First-principles data

Crystal; Space group; Method; Remark; Bulk modulus [GPa]
CsKSb2SSe3; P1; PET-OMAD-S (machine-learned potential); -; 12
HfZrCS; R3m; GGA-PBEsol; -; 185
Al5Ta3; Fmm2, no. 42; MACE-MPA-0 (machine-learned potential); -; 149
Ir4NiPd3Si4; I-42m, no. 121; GGA-PBEsol; -; 222
V6GeSn; Pm-3; PET-OMat-S (machine-learned potential); -; 152
ordered AlTe0.5S0.5; C2/m, no. 12; rev-vdW-DF2; -; 28
CaGeK2S4Sn; Cm, no. 8; r2SCAN meta-GGA; -; 27
Sc2AlN3; Pmmm; GGA-PBEsol; -; 222
Ag2TeI4; I4/m; MACE-MPA-0 (machine-learned potential); -; 5
ordered Sr3Al2As2.5P1.5; P1, no. 1; GGA-PBEsol; -; 51
LaTiAs; P4/nmm; HSE06 hybrid DFT; -; 74
Cd2MgSeTe2; P3m1, no. 156; PET-OMAD-S (machine-learned potential); -; 41
At4HgIn; I-4, no. 82; PET-MAD-S 1.6 (machine-learned potential); doubtful: it relaxed to a cell whose proportions differ from the given one's by over 8%; 10
Br2IOTa; C2/m, no. 12; HSE06+D3(BJ); -; 29
Au5In; C2/m, no. 12; GGA-PBEsol; -; 152
Hg2PI2; P-1; rVV10; -; 19